Task: estimate the DFT-r2SCAN result for GaCa [#139].
Answer: interband ε<sub>2</sub> at 3 eV 7.5 and interband ε<sub>2</sub> at 5 eV 6.2

Q: What does DFT-r2SCAN give for Al<sub>2</sub>Ba [#12]?
A: The interband ε<sub>2</sub> at 3 eV is 15 and the interband ε<sub>2</sub> at 5 eV is 4.2.

Task: estimate the r2SCAN+rVV10 result for La<sub>3</sub>BaTe<sub>4</sub> [#65].
Answer: interband ε<sub>2</sub> at 0.5 eV 9.2, interband ε<sub>2</sub> at 0.75 eV 2.4, interband ε<sub>2</sub> at 1 eV 1.6, interband ε<sub>2</sub> at 1.25 eV 2.2, interband ε<sub>2</sub> at 1.5 eV 2.5 and interband ε<sub>2</sub> at 2 eV 2.5

Q: What does DFT-r2SCAN give for HfSc<sub>2</sub>S<sub>4</sub> [#65]?
A: The interband ε<sub>2</sub> at 3 eV is 3.5 and the interband ε<sub>2</sub> at 5 eV is 5.9.

Q: What does DFT-r2SCAN give for BiScS2 [R-3m]?
A: The interband ε<sub>2</sub> at 0.5 eV is 0.00, the interband ε<sub>2</sub> at 0.75 eV is 0.00, the interband ε<sub>2</sub> at 1 eV is 0.37, the interband ε<sub>2</sub> at 1.25 eV is 1.3, the interband ε<sub>2</sub> at 1.5 eV is 2.5 and the interband ε<sub>2</sub> at 2 eV is 6.7.

Task: estimate the DFT-r2SCAN result for AgPdSc [#63].
Answer: interband ε<sub>2</sub> at 0.5 eV 35, interband ε<sub>2</sub> at 0.75 eV 31, interband ε<sub>2</sub> at 1 eV 27, interband ε<sub>2</sub> at 1.25 eV 22, interband ε<sub>2</sub> at 1.5 eV 22 and interband ε<sub>2</sub> at 2 eV 14

Task: estimate the DFT-r2SCAN result for AgPtPd<sub>6</sub> [#225].
Answer: interband ε<sub>2</sub> at 0.5 eV 95, interband ε<sub>2</sub> at 0.75 eV 56, interband ε<sub>2</sub> at 1 eV 36, interband ε<sub>2</sub> at 1.25 eV 30, interband ε<sub>2</sub> at 1.5 eV 22 and interband ε<sub>2</sub> at 2 eV 15

Task: estimate the DFT-r2SCAN result for AgScY<sub>2</sub>N [#123].
Answer: interband ε<sub>2</sub> at 3 eV 8.2 and interband ε<sub>2</sub> at 5 eV 5.5

Task: estimate the DFT-r2SCAN result for SnTa<sub>2</sub>Ti [#123].
Answer: interband ε<sub>2</sub> at 3 eV 19 and interband ε<sub>2</sub> at 5 eV 9.6

Q: What does DFT-r2SCAN give for Sn<sub>2</sub>In<sub>3</sub>PtCa<sub>3</sub> [#189]?
A: The interband ε<sub>2</sub> at 0.5 eV is 8.6, the interband ε<sub>2</sub> at 0.75 eV is 16, the interband ε<sub>2</sub> at 1 eV is 21, the interband ε<sub>2</sub> at 1.25 eV is 32, the interband ε<sub>2</sub> at 1.5 eV is 34 and the interband ε<sub>2</sub> at 2 eV is 26.

Q: What does DFT-r2SCAN give for GaCu<sub>2</sub>Sr<sub>2</sub> [#71]?
A: The interband ε<sub>2</sub> at 3 eV is 5.1 and the interband ε<sub>2</sub> at 5 eV is 4.1.

Q: What does DFT-r2SCAN give for AuCu3-type Tl<sub>3</sub>Yb?
A: The interband ε<sub>2</sub> at 0.5 eV is 131, the interband ε<sub>2</sub> at 0.75 eV is 97, the interband ε<sub>2</sub> at 1 eV is 45, the interband ε<sub>2</sub> at 1.25 eV is 33, the interband ε<sub>2</sub> at 1.5 eV is 21 and the interband ε<sub>2</sub> at 2 eV is 8.7.

Task: estimate the DFT-r2SCAN result for Au<sub>5</sub>PtSr<sub>6</sub> [#65].
Answer: interband ε<sub>2</sub> at 3 eV 7.1 and interband ε<sub>2</sub> at 5 eV 4.2

Q: What does DFT-r2SCAN give for CuPd<sub>3</sub>Ca<sub>2</sub>As<sub>4</sub> [#115]?
A: The interband ε<sub>2</sub> at 3 eV is 8.3 and the interband ε<sub>2</sub> at 5 eV is 7.1.

Q: What does DFT-r2SCAN give for Ru<sub>5</sub>V<sub>4</sub>Ge [#123]?
A: The interband ε<sub>2</sub> at 3 eV is 31 and the interband ε<sub>2</sub> at 5 eV is 12.

Task: estimate the r2SCAN+rVV10 result for La6PtS5 [C2/m].
Answer: interband ε<sub>2</sub> at 0.5 eV 52, interband ε<sub>2</sub> at 0.75 eV 45, interband ε<sub>2</sub> at 1 eV 36, interband ε<sub>2</sub> at 1.25 eV 20, interband ε<sub>2</sub> at 1.5 eV 10 and interband ε<sub>2</sub> at 2 eV 3.3

Q: What does DFT-r2SCAN give for Sn<sub>2</sub>InMg<sub>3</sub> [#15]?
A: The interband ε<sub>2</sub> at 0.5 eV is 113, the interband ε<sub>2</sub> at 0.75 eV is 78, the interband ε<sub>2</sub> at 1 eV is 62, the interband ε<sub>2</sub> at 1.25 eV is 49, the interband ε<sub>2</sub> at 1.5 eV is 44 and the interband ε<sub>2</sub> at 2 eV is 34.

Task: estimate the DFT-r2SCAN result for ordered Rb<sub>0.5</sub>Na<sub>0.5</sub>N<sub>2</sub> [#141].
Answer: interband ε<sub>2</sub> at 3 eV 0.00 and interband ε<sub>2</sub> at 5 eV 0.39

Task: estimate the DFT-r2SCAN result for NbZr<sub>3</sub> [#63].
Answer: interband ε<sub>2</sub> at 3 eV 19 and interband ε<sub>2</sub> at 5 eV 8.9

Q: What does DFT-r2SCAN give for AlRuMo<sub>2</sub> [#71]?
A: The interband ε<sub>2</sub> at 3 eV is 25 and the interband ε<sub>2</sub> at 5 eV is 12.

Q: What does DFT-r2SCAN give for Ag<sub>4</sub>Mg<sub>4</sub>Ba<sub>3</sub> [#71]?
A: The interband ε<sub>2</sub> at 0.5 eV is 104, the interband ε<sub>2</sub> at 0.75 eV is 58, the interband ε<sub>2</sub> at 1 eV is 42, the interband ε<sub>2</sub> at 1.25 eV is 27, the interband ε<sub>2</sub> at 1.5 eV is 17 and the interband ε<sub>2</sub> at 2 eV is 10.

Task: estimate the DFT-r2SCAN result for NbPd2 [Immm].
Answer: interband ε<sub>2</sub> at 0.5 eV 30, interband ε<sub>2</sub> at 0.75 eV 24, interband ε<sub>2</sub> at 1 eV 25, interband ε<sub>2</sub> at 1.25 eV 28, interband ε<sub>2</sub> at 1.5 eV 24 and interband ε<sub>2</sub> at 2 eV 24

Q: What does DFT-r2SCAN give for AlIrBa [#62]?
A: The interband ε<sub>2</sub> at 3 eV is 10 and the interband ε<sub>2</sub> at 5 eV is 4.4.

Q: What does DFT-r2SCAN give for NiLaSb<sub>3</sub> [#57]?
A: The interband ε<sub>2</sub> at 0.5 eV is 65, the interband ε<sub>2</sub> at 0.75 eV is 54, the interband ε<sub>2</sub> at 1 eV is 30, the interband ε<sub>2</sub> at 1.25 eV is 23, the interband ε<sub>2</sub> at 1.5 eV is 20 and the interband ε<sub>2</sub> at 2 eV is 16.

Task: estimate the DFT-r2SCAN result for ZrSc<sub>2</sub>N [#71].
Answer: interband ε<sub>2</sub> at 0.5 eV 25, interband ε<sub>2</sub> at 0.75 eV 21, interband ε<sub>2</sub> at 1 eV 28, interband ε<sub>2</sub> at 1.25 eV 22, interband ε<sub>2</sub> at 1.5 eV 17 and interband ε<sub>2</sub> at 2 eV 16

Task: estimate the DFT-r2SCAN result for W<sub>5</sub>V<sub>2</sub> [#12].
Answer: interband ε<sub>2</sub> at 0.5 eV 41, interband ε<sub>2</sub> at 0.75 eV 36, interband ε<sub>2</sub> at 1 eV 35, interband ε<sub>2</sub> at 1.25 eV 35, interband ε<sub>2</sub> at 1.5 eV 30 and interband ε<sub>2</sub> at 2 eV 23

Task: estimate the DFT-r2SCAN result for PtIr [#166].
Answer: interband ε<sub>2</sub> at 3 eV 14 and interband ε<sub>2</sub> at 5 eV 5.1

Q: What does DFT-r2SCAN give for Cr<sub>4</sub>TaSc [#216]?
A: The interband ε<sub>2</sub> at 0.5 eV is 28, the interband ε<sub>2</sub> at 0.75 eV is 48, the interband ε<sub>2</sub> at 1 eV is 43, the interband ε<sub>2</sub> at 1.25 eV is 45, the interband ε<sub>2</sub> at 1.5 eV is 50 and the interband ε<sub>2</sub> at 2 eV is 39.

Q: What does DFT-r2SCAN give for ordered ScPdGa<sub>1.5</sub>Al<sub>0.5</sub> [#8]?
A: The interband ε<sub>2</sub> at 0.5 eV is 44, the interband ε<sub>2</sub> at 0.75 eV is 27, the interband ε<sub>2</sub> at 1 eV is 30, the interband ε<sub>2</sub> at 1.25 eV is 31, the interband ε<sub>2</sub> at 1.5 eV is 24 and the interband ε<sub>2</sub> at 2 eV is 19.

Task: estimate the DFT-r2SCAN result for Rh<sub>5</sub>Sr<sub>2</sub>Ge<sub>4</sub> [#69].
Answer: interband ε<sub>2</sub> at 3 eV 9.3 and interband ε<sub>2</sub> at 5 eV 6.1

Q: What does DFT-r2SCAN give for Al<sub>2</sub>Mg<sub>3</sub> [#213]?
A: The interband ε<sub>2</sub> at 0.5 eV is 219, the interband ε<sub>2</sub> at 0.75 eV is 117, the interband ε<sub>2</sub> at 1 eV is 85, the interband ε<sub>2</sub> at 1.25 eV is 57, the interband ε<sub>2</sub> at 1.5 eV is 42 and the interband ε<sub>2</sub> at 2 eV is 23.

Task: estimate the DFT-r2SCAN result for Rh5Pt4Ga4 [I4/m].
Answer: interband ε<sub>2</sub> at 0.5 eV 91, interband ε<sub>2</sub> at 0.75 eV 74, interband ε<sub>2</sub> at 1 eV 56, interband ε<sub>2</sub> at 1.25 eV 41, interband ε<sub>2</sub> at 1.5 eV 35 and interband ε<sub>2</sub> at 2 eV 24